reaction Ru(tmm)(CO)3(g) + 4 H2O(g) → Ru(s) + 7 CO(g) + 7 H2(g), tmm: trimethylenemethane by optB88-vdW//rev-vdW-DF2 (remark: this method missed its lab check, putting depositions too far uphill) => E_elec(products) − E_elec(reactants) 8.48 eV, Gibbs reaction energy at 200 °C, all gases at 1 bar each 1.09 eV, Gibbs reaction energy at 300 °C, all gases at 1 bar each -0.12 eV, Gibbs reaction energy at 400 °C, all gases at 1 bar each -1.33 eV
the reaction WF6(g) + 3/2 (CH3)3CNH2(g) → W(s) + 9/8 CH3C(CH2)CH3(g) + 3/2 HCN(g) + 6 HF(g) by rev-vdW-DF2 (remark: this method missed its lab check, putting depositions too far uphill) => E_elec(products) − E_elec(reactants) 7.38 eV, Gibbs reaction energy at 200 °C, all gases at 1 bar each 2.59 eV, Gibbs reaction energy at 300 °C, all gases at 1 bar each 1.69 eV, Gibbs reaction energy at 400 °C, all gases at 1 bar each 0.78 eV
reaction Ni(CH2CHCH2)Cp(g) + 3 CH3CH(CH3)OH(g) → Ni(s) + 3 CH3C(CH3)O(g) + 8/3 CH3CHCH2(g) by r2SCAN+rVV10//rev-vdW-DF2 (remark: this method missed its lab check, putting depositions too far uphill) => E_elec(products) − E_elec(reactants) 0.11 eV, Gibbs reaction energy at 200 °C, all gases at 1 bar each -1.85 eV, Gibbs reaction energy at 300 °C, all gases at 1 bar each -2.21 eV, Gibbs reaction energy at 400 °C, all gases at 1 bar each -2.57 eV
reaction Ti(N(CH3)2)4(g) + SiH3N(CH3)2(g) → TiSi(s) + HN(CH3)2(g) + 4 CH3NCH2(g) + 3 H2(g) by optB88-vdW//rev-vdW-DF2 (remark: this method missed its lab check, putting depositions too far uphill) => E_elec(products) − E_elec(reactants) 5.45 eV, Gibbs reaction energy at 200 °C, all gases at 1 bar each 0.94 eV, Gibbs reaction energy at 300 °C, all gases at 1 bar each 0.14 eV, Gibbs reaction energy at 400 °C, all gases at 1 bar each -0.67 eV